Calculations on a single molybdenum adatom on molybdenum (110) with tin on a quarter of the top-layer lattice sites with transition-state theory on PBEsol with r²SCAN+rVV10's prefactor (remark: not checked against measurements; the added element's arrangement is assumed; the prefactor is assumed, and may be tenfold off) yield a rate per path of exchange with a surface atom (25 °C) of 1.1e-23 s⁻¹, a rate per path of exchange with a surface atom (100 °C) of 1.5e-16 s⁻¹, a rate per path of exchange with a surface atom (250 °C) of 2.1e-08 s⁻¹ and a rate per path of exchange with a surface atom (400 °C) of 0.00070 s⁻¹.
Calculations on a single copper adatom on copper (111) with tin on a quarter of the top-layer lattice sites with transition-state theory on PBEsol with r²SCAN+rVV10's prefactor (remark: not checked against measurements; the added element's arrangement is assumed; the prefactor is assumed, and may be tenfold off) yield a rate per path of exchange with a surface atom (25 °C) of 7.3e-05 s⁻¹, a rate per path of exchange with a surface atom (100 °C) of 0.16 s⁻¹, a rate per path of exchange with a surface atom (250 °C) of 990 s⁻¹ and a rate per path of exchange with a surface atom (400 °C) of 130000 s⁻¹.
Calculations on a single Ru adatom on W(110) with Pt in a quarter of its top layer with transition-state theory on PBEsol with r²SCAN+rVV10's prefactor (remark: not checked against measurements; the added element's arrangement is assumed; the prefactor is assumed, and may be tenfold off) yield a rate per path of exchange with a surface atom (25 °C) of 5.1e-06 s⁻¹, a rate per path of exchange with a surface atom (100 °C) of 0.017 s⁻¹, a rate per path of exchange with a surface atom (250 °C) of 180 s⁻¹ and a rate per path of exchange with a surface atom (400 °C) of 30000 s⁻¹.